Calculated properties

Task: estimate the RPBE result for S_Ni substitution at the Σ3 (111)[1-10] STGB in CsCl-type NiAl (solute coverage 1.76 atoms/nm²) (remark: not checked against measurements).
Answer: ΔE_seg, most stable site, referenced to the like site in bulk NiAl (negative for binding) -1.31 eV